Computed values

Q: What does r2SCAN give for SrLaPSe (R3m) (under biaxial strain of -0.8% in the (0001) plane)?
A: The strain energy per atom is 1.292 meV/atom and the average in-plane stress (tensile positive) is -0.881 GPa.

Task: estimate the Stillinger-Weber (force field) result for Zn$_{5}$SSe$_{4}$ (R3m) (under biaxial strain of +2.4% in the (11$\bar{2}$0) plane).
Answer: strain energy per atom 9.398 meV/atom and average in-plane stress (tensile positive) 2.821 GPa

Q: What does r2SCAN give for rutile GeO2 (P42/mnm) (+4.5% shear strain between [001] and [110])?
A: The strain energy per atom is 9.324 meV/atom and the τ$_{shear}$ is 7.138 GPa.

Task: estimate the SOGGA result for CdHg5S4Te2 (P3m1) (+3% uniaxial strain along [11-20]).
Answer: strain energy per atom 3.142 meV/atom and tension-positive uniaxial stress 1.213 GPa

Task: estimate the r2SCAN result for Si$_{7}$C (Pmm2) (-2.4% axial strain along [100] at fixed cross-section).
Answer: strain energy per atom 6.028 meV/atom and tension-positive uniaxial stress -4.757 GPa

Q: What does PET-MAD-S 1.6 (machine-learned potential) give for Sc$_{4}$La$_{3}$BiO$_{12}$ (P1) (under biaxial strain of +2% in the (001) plane)?
A: The strain energy per atom is 7.730 meV/atom and the average in-plane stress (tensile positive) is 4.401 GPa.

Q: What does AIREBO (force field) give for C (Fd$\bar{3}$m) (under biaxial strain of -2.4% in the (110) plane)?
A: The strain energy per atom is 29.84 meV/atom and the average in-plane stress (tensile positive) is -37.62 GPa.

Task: estimate the GFN1-xTB (tight binding) result for w-BN (P6$_{3}$mc) (uniaxial [11$\bar{2}$0] strain of +2.4%).
Answer: strain energy per atom 8.802 meV/atom and tension-positive uniaxial stress 19.53 GPa

Task: estimate the r2SCAN result for ZnSnF6 (R-3) (-3% biaxial strain in the (0001) plane).
Answer: strain energy per atom 2.408 meV/atom and average in-plane stress (tensile positive) -1.077 GPa

Task: estimate the GFN1-xTB (tight binding) result for Ga3Al2BAs6 (P3m1) (+1.6% biaxial strain in the (0001) plane, other dimensions held).
Answer: strain energy per atom 5.419 meV/atom and average in-plane stress (tensile positive) 2.428 GPa

Q: What does PBEsol give for MgCu2SiSe4 (Pmn21) (+4.5% shear strain between [010] and [100])?
A: The strain energy per atom is 2.947 meV/atom and the τ$_{shear}$ is 0.974 GPa.

Q: What does GFN1-xTB (tight binding) give for cubic InN (uniaxial [111] strain of +1.2%)?
A: The strain energy per atom is 0.583 meV/atom and the tension-positive uniaxial stress is 1.120 GPa.

Task: estimate the MACE-MPA-0 (machine-learned potential) result for TaNbW$_{2}$Mo$_{8}$ (P$\bar{1}$) (under biaxial strain of +2.4% in the (100) plane).
Answer: strain energy per atom 24.40 meV/atom and average in-plane stress (tensile positive) 9.616 GPa

Q: What does PET-MAD-S 1.6+D3(BJ) (machine-learned potential) give for orthorhombic Cd$_{2}$SnO$_{4}$ (uniaxial [001] strain of +1.5%)?
A: The strain energy per atom is 1.803 meV/atom and the tension-positive uniaxial stress is 3.059 GPa.

Q: What does PET-OMat-S (machine-learned potential) give for L12 VPt$_{3}$ (uniaxial [111] strain of -2%)?
A: The strain energy per atom is 6.145 meV/atom and the tension-positive uniaxial stress is -6.730 GPa.

Task: estimate the PBEsol result for AlN (Fm-3m) (+0.8% uniaxial strain along [111]).
Answer: strain energy per atom 1.074 meV/atom and tension-positive uniaxial stress 5.287 GPa